formula  symmetry  system  theory  remark  result
LiSrP  Pnma  -  DFT (r2SCAN)  -  orientationally averaged effective hole mass (harmonic average) 0.418 m_e; Hill shear modulus 30.08 GPa; modulus of elasticity (Hill average) 73.87 GPa; frequency of the highest optical mode at Γ in the computed cell 377.9 cm^-1; Poisson's ratio ν$_{H}$ in the Hill approximation 0.228; polycrystalline longitudinal sound velocity 5.172 km s⁻¹
ordered Mg$_{0.5}$Zn$_{0.5}$TiPd$_{2}$  R-3m, No. 166  neutral vacancy on the Pd sublattice (V$_{Pd}$) (8-fold site), supercell of 32 atoms  HISS  -  density of electronic states g(E) within roughly 0.4 eV on either side of the Fermi level 0.556 states/eV per atom
(001) intermetallic Rh$_{4}$Co surface  C2/m, No. 12  film thickness 11.2 Å  DFT (r2SCAN)  -  net magnetization 0.8 Bohr magnetons per atom
Ba$_{2}$GeSe$_{4}$  P2$_{1}$/m, No. 11  Pb-for-Ge substitution (Pb$_{Ge}$), 1/4 substitution  SOGGA  doubtful: it includes the strain energy of another functional's geometry  substitution energy 1.3 eV
ordered CaPd$_{2}$Sn$_{0.5}$Ge$_{1.5}$  C222, No. 21  Zn-for-Ge substitution (Zn$_{Ge}$) (4-fold site), 1/9 substitution  DFT (r2SCAN)  -  unit-cell edge length a 6.038 Å; b 6.033 Å; length of lattice vector c 10.69 Å; mean dopant–neighbour distance over the 4 closest atoms 2.708 Å; change in cell volume per atom -0.412 %
intermetallic HfTiMnRh  -  slab model of the (110) surface, ca. 9 Å thick  DFT (r2SCAN)  doubtful  net magnetization 0.3 Bohr magnetons per atom
strontium palladium nickel arsenide (Sr$_{2}$PdNiAs$_{4}$)  Pm, No. 6  Cd-for-Pd substitution (Cd$_{Pd}$), 1/4 substitution  hybrid DFT (HSE06)  -  substitution energy 1.6 eV
ScPt2Si2  P4/nmm  -  HSEsol  -  density of electronic states g(E) within roughly 0.4 eV on either side of the Fermi level 0.368 states/eV per atom
(001) intermetallic Ir$_{2}$RhAl$_{8}$ surface  Immm, No. 71  film thickness 5.7 Å  DFT (PBEsol)  -  surface energy per unit area 1.9 J/m^2
CdI2-type SiS2  P-3m1  Ir substituting for Si, 1 in 9  r²SCAN+D3(BJ)  -  substitution energy 0.5 eV
(010) intermetallic Y$_{3}$Sn$_{7}$ surface  Cmmm, No. 65  film thickness 13.1 Å  DFT (r2SCAN)  -  density of electronic states g(E) within roughly 0.2 eV on either side of the Fermi level 0.603 states/eV per atom
MgYSc2Zn4  R-3m  -  DFT (PBEsol)  -  c$_{33}$ 105.7 GPa; c$_{44}$ 35.17 GPa; Poisson's ratio ν$_{H}$ in the Hill approximation 0.295
(11-20) intermetallic RuCuZn$_{2}$ surface  R-3m, No. 166  film thickness 13.4 Å  optPBE-vdW  -  E$_{vac}$ − E$_{F}$ 4.3 eV
SrBi$_{2}$HfS$_{4}$O$_{2}$  P1, No. 1  -  DFT (r2SCAN)  doubtful: two programs disagree under PBEsol  energy relative to the composition-weighted average of SrBi$_{2}$HfO$_{6}$ and SrBi$_{2}$HfS$_{6}$ in their R3 forms -20.45 meV per atom
ordered Ba$_{0.5}$Ca$_{0.5}$N$_{2}$  C2, No. 5  neutral Ca on the Ba site (Ca$_{Ba}$), supercell of 24 atoms  DFT (PBEsol)  -  density of electronic states g(E) within roughly 0.4 eV on either side of the Fermi level 0.464 states/eV per atom
(10-10) Hf$_{2}$NiAsP surface  P6$_{3}$/mmc, No. 194  film thickness 13.0 Å  DFT (r2SCAN)  -  average nearest-neighbour interatomic distance 2.441 Å; z$_{max}$ − z$_{min}$ of the slab's atomic positions 11.64 Å; minimum nearest-neighbour distance 2.103 Å
copper chromium tantalum sulfide (Cu$_{2}$Cr$_{3}$TaS$_{8}$)  R-3m, No. 166  Ni-for-Cr substitution (Ni$_{Cr}$), 1/6 substitution  DFT (r2SCAN)  not the ground state  unit-cell edge length a 7.067 Å; length of lattice vector c 16.95 Å; mean dopant–neighbour distance over the 6 closest atoms 2.395 Å; change in cell volume per atom -0.647 %
intermetallic TiZnIn$_{2}$  P4/mmm, No. 123  Mn-for-Ti substitution (Mn$_{Ti}$), 12.5% Mn doping  HSE12s  doubtful  cell spin magnetic moment 4.164 μ_B
ordered Hf$_{0.5}$Zr$_{0.5}$NbN$_{2}$  P3m1, No. 156  -  r²SCAN+D3(BJ)-ATM  -  ΔE$_{f}$ -1.6 eV atom⁻¹
(001) intermetallic Ti$_{2}$Pd$_{5}$ surface  C2/c, No. 15  film thickness 10.6 Å  DFT (PBEsol)  -  calculated bandgap energy 0.0 eV
ScAgP$_{2}$Se$_{6}$  -  ultrathin sheet  DFT (r2SCAN)  -  ionization potential (IP) 6.0 eV
Hf2Pt12AlGa  I4/mmm  -  hybrid DFT (HSE06)  -  volume per atom 15 Å^3/atom
vanadium tantalum niobium carbide (VTa$_{4}$NbC$_{6}$)  P3m1, No. 156  -  DFT (LDA)  -  density of electronic states g(E) within roughly 0.4 eV on either side of the Fermi level 0.362 states/eV per atom
ordered W$_{0.6}$Mo$_{0.4}$Ge$_{0.2}$Si$_{1.8}$  Fmm2, No. 42  neutral vacancy on the W sublattice (V$_{W}$) (next to 10 Si), 45-atom simulation cell, with respect to the elemental phases  BEEF-vdW  doubtful: it includes the strain energy of another functional's geometry  defect formation enthalpy ΔH$_{f}$ 3.3 eV
intermetallic TaAlCo$_{2}$Cu$_{2}$  Imm2, No. 44  -  vdW-DF3-opt1  doubtful: it includes the strain energy of another functional's geometry  energy relative to the composition-weighted average of TaAlCo$_{4}$ and TaAlCu$_{4}$ in their F-43m forms -6.767 meV per atom
zinc molybdenum oxide ZnMoO$_4$  -  B substitutional on Zn in a sheet, site fraction 1/6  DFT (r2SCAN)  -  unit-cell edge length a 4.749 Å; b 4.790 Å; geometric thickness (center to center of the outermost atoms) 4.609 Å; mean dopant–neighbour distance over the 4 closest atoms 1.738 Å; relative change in area per atom -1.348 %
intermetallic RbKAuBi  Ama2, No. 40  Te-for-Bi substitution (Te$_{Bi}$), 1/8 substitution  DFT (PBEsol)  doubtful  cell spin magnetic moment 0.200 μ_B; maximum site-projected spin moment 0.013 μ_B
intermetallic MgTiNi$_{2}$Bi$_{2}$  I-42d, No. 122  -  PET-OMat-S (machine-learned potential)  -  ΔE$_{f}$ -0.3 eV atom⁻¹
intermetallic TaFeCo$_{4}$  F-43m, No. 216  Sc-for-Ta substitution (Sc$_{Ta}$), 1/4 substitution  hybrid DFT (HSE06)  -  density of electronic states g(E) within roughly 0.4 eV on either side of the Fermi level 0.390 states/eV per atom; spin polarization near the Fermi level -19.49 %; cell spin magnetic moment 36.61 μ_B; maximum site-projected spin moment 3.345 μ_B
intermetallic Sr$_{3}$Au$_{2}$Al$_{7}$  C2/m, No. 12  Hg-for-Al substitution (Hg$_{Al}$) (7-fold site), 1/21 substitution  DFT (r2SCAN)  -  substitution energy 0.1 eV
barium bismuth fluoride (BaBi$_{2}$F$_{12}$)  P-1, No. 2  ultrathin sheet, 2-layer-thick film  HSE06+D3(BJ)  -  ionization potential (IP) 12.3 eV
(100) intermetallic LaPd$_{5}$Al$_{2}$ surface  I4/mmm, No. 139  film thickness 8.3 Å  DFT (r2SCAN)  -  E$_{vac}$ − E$_{F}$ 4.0 eV